We ran HSE06 + spin-orbit coupling on electrons in diamond cubic Si (Fd-3m) and found that its Seebeck coefficient at 600 K (doping 1e+18 per cm³) is -600 μV/K, its Seebeck coefficient at 600 K (doping 1e+19 per cm³) is -403 μV/K, its Seebeck coefficient at 600 K (doping 1e+20 per cm³) is -216 μV/K and its Seebeck coefficient at 600 K (doping 1e+21 per cm³) is -85 μV/K.
When n-type carriers in ordered BeTe0.5S0.5 (#122) is calculated with HSE06 + spin-orbit coupling, the Seebeck coefficient at 600 K (doping 1e+18 per cm³) is -551 μV/K, the Seebeck coefficient at 600 K (doping 1e+19 per cm³) is -355 μV/K, the Seebeck coefficient at 600 K (doping 1e+20 per cm³) is -173 μV/K and the Seebeck coefficient at 600 K (doping 1e+21 per cm³) is -50 μV/K.
When n-type carriers in S3 Se1 Sn3 (#11) is calculated with r2SCAN + spin-orbit coupling (remark: The undoped crystal's own electrons and holes change the coefficient by 10 μV/K or more up to 10¹⁹ per cm³ at 300 K, up to 10²⁰ at 600 K and up to 10²⁰ at 900 K, and the second set's often at heavier doping and lower temperature too. Those values, of which some even have their sign reversed, hang on the overlap, and on giving electrons and holes the same relaxation time. r2SCAN can close a real gap. HSE06 gives these bands a gap of 0.20 eV), the Seebeck coefficient at 600 K (doping 1e+18 per cm³) is 7 μV/K, the Seebeck coefficient at 600 K (doping 1e+19 per cm³) is -10 μV/K, the Seebeck coefficient at 600 K (doping 1e+20 per cm³) is -135 μV/K and the Seebeck coefficient at 600 K (doping 1e+21 per cm³) is -99 μV/K.
When n-type carriers in As1 Mg1 P1 Sn1 (#9) is calculated with HSE06 + spin-orbit coupling, the Seebeck coefficient at 600 K (doping 1e+18 per cm³) is -334 μV/K, the Seebeck coefficient at 600 K (doping 1e+19 per cm³) is -160 μV/K and the Seebeck coefficient at 600 K (doping 1e+20 per cm³) is -117 μV/K.
We ran r2SCAN + spin-orbit coupling on positive charge carriers (holes) in Rb1 S2 Sc1 (#166) and found that its Seebeck coefficient at 600 K (doping 1e+18 per cm³) is 641 μV/K, its Seebeck coefficient at 600 K (doping 1e+19 per cm³) is 444 μV/K, its Seebeck coefficient at 600 K (doping 1e+20 per cm³) is 253 μV/K and its Seebeck coefficient at 600 K (doping 1e+21 per cm³) is 84 μV/K.
We ran HSE06 + spin-orbit coupling on positive charge carriers (holes) in cubic antiperovskite Ba3SnO and found that its Seebeck coefficient at 600 K (doping 1e+18 per cm³) is 24 μV/K, its Seebeck coefficient at 600 K (doping 1e+19 per cm³) is 57 μV/K, its Seebeck coefficient at 600 K (doping 1e+20 per cm³) is 92 μV/K and its Seebeck coefficient at 600 K (doping 1e+21 per cm³) is 56 μV/K.
We ran r2SCAN + spin-orbit coupling on n-type carriers in CsCl-type ZrRu (remark: The undoped crystal's own electrons and holes change the coefficient by 10 μV/K or more up to 10²¹ per cm³ at 300 K, up to 10²¹ at 600 K and up to 10²¹ at 900 K, and the second set's often at heavier doping and lower temperature too. Those values, of which some even have their sign reversed, hang on the overlap, and on giving electrons and holes the same relaxation time. HSE06 gives these bands no gap) and found that its Seebeck coefficient at 600 K (doping 1e+18 per cm³) is 7 μV/K, its Seebeck coefficient at 600 K (doping 1e+19 per cm³) is 7 μV/K, its Seebeck coefficient at 600 K (doping 1e+20 per cm³) is 7 μV/K and its Seebeck coefficient at 600 K (doping 1e+21 per cm³) is 4 μV/K.
We ran r2SCAN + spin-orbit coupling on electrons in La2ZnSnS5 (Cmc21) (remark: The undoped crystal's own electrons and holes change the coefficient by 10 μV/K or more up to 10¹⁹ per cm³ at 900 K, and the second set's often at heavier doping and lower temperature too. Those values hang on the gap, and on giving electrons and holes the same relaxation time. r2SCAN usually makes a gap too narrow. HSE06 gives these bands a gap of 1.09 eV) and found that its Seebeck coefficient at 600 K (doping 1e+18 per cm³) is -592 μV/K, its Seebeck coefficient at 600 K (doping 1e+19 per cm³) is -400 μV/K, its Seebeck coefficient at 600 K (doping 1e+20 per cm³) is -208 μV/K and its Seebeck coefficient at 600 K (doping 1e+21 per cm³) is -48 μV/K.
When positive charge carriers (holes) in InO(OH) (indium oxyhydroxide) (#31) is calculated with HSE06 + spin-orbit coupling, the Seebeck coefficient at 600 K (doping 1e+18 per cm³) is 840 μV/K, the Seebeck coefficient at 600 K (doping 1e+19 per cm³) is 642 μV/K, the Seebeck coefficient at 600 K (doping 1e+20 per cm³) is 445 μV/K and the Seebeck coefficient at 600 K (doping 1e+21 per cm³) is 262 μV/K.
We ran HSE06 + spin-orbit coupling on electrons in Mg3Hf2ZrN6 (C2/m) and found that its Seebeck coefficient at 600 K (doping 1e+18 per cm³) is -578 μV/K, its Seebeck coefficient at 600 K (doping 1e+19 per cm³) is -380 μV/K, its Seebeck coefficient at 600 K (doping 1e+20 per cm³) is -193 μV/K and its Seebeck coefficient at 600 K (doping 1e+21 per cm³) is -59 μV/K.
When n-type carriers in Ag3 Cu3 P2 S8 (#1) is calculated with r2SCAN + spin-orbit coupling, the Seebeck coefficient at 600 K (doping 1e+18 per cm³) is -420 μV/K, the Seebeck coefficient at 600 K (doping 1e+19 per cm³) is -232 μV/K, the Seebeck coefficient at 600 K (doping 1e+20 per cm³) is -109 μV/K and the Seebeck coefficient at 600 K (doping 1e+21 per cm³) is -80 μV/K.
We ran r2SCAN + spin-orbit coupling on positive charge carriers (holes) in C8H8BF2LiN2O4 (#11) (remark: The holes are so heavy that they may hop rather than move in bands, which the calculation assumes) and found that its Seebeck coefficient at 600 K (doping 1e+18 per cm³) is 775 μV/K, its Seebeck coefficient at 600 K (doping 1e+19 per cm³) is 577 μV/K, its Seebeck coefficient at 600 K (doping 1e+20 per cm³) is 378 μV/K and its Seebeck coefficient at 600 K (doping 1e+21 per cm³) is 170 μV/K.
We ran HSE06 on electrons in Ba5Si8O21 (C2/c) and found that its Seebeck coefficient at 600 K (doping 1e+18 per cm³) is -482 μV/K, its Seebeck coefficient at 600 K (doping 1e+19 per cm³) is -286 μV/K and its Seebeck coefficient at 600 K (doping 1e+20 per cm³) is -110 μV/K.
We ran HSE06 + spin-orbit coupling on n-type carriers in Al2 Ca3 Ge2 (#71) and found that its Seebeck coefficient at 600 K (doping 1e+18 per cm³) is -2 μV/K, its Seebeck coefficient at 600 K (doping 1e+19 per cm³) is -2 μV/K, its Seebeck coefficient at 600 K (doping 1e+20 per cm³) is -1 μV/K and its Seebeck coefficient at 600 K (doping 1e+21 per cm³) is 2 μV/K.
We ran r2SCAN + spin-orbit coupling on positive charge carriers (holes) in AlPO4 (aluminum phosphate) (#82) (remark: The holes are so heavy that they may hop rather than move in bands, which the calculation assumes) and found that its Seebeck coefficient at 600 K (doping 1e+18 per cm³) is 868 μV/K, its Seebeck coefficient at 600 K (doping 1e+19 per cm³) is 670 μV/K, its Seebeck coefficient at 600 K (doping 1e+20 per cm³) is 472 μV/K and its Seebeck coefficient at 600 K (doping 1e+21 per cm³) is 277 μV/K.
When electrons in Rb2NaBiF6 (Fm-3m) is calculated with HSE06 + spin-orbit coupling, the Seebeck coefficient at 600 K (doping 1e+18 per cm³) is -756 μV/K, the Seebeck coefficient at 600 K (doping 1e+19 per cm³) is -558 μV/K, the Seebeck coefficient at 600 K (doping 1e+20 per cm³) is -360 μV/K and the Seebeck coefficient at 600 K (doping 1e+21 per cm³) is -166 μV/K.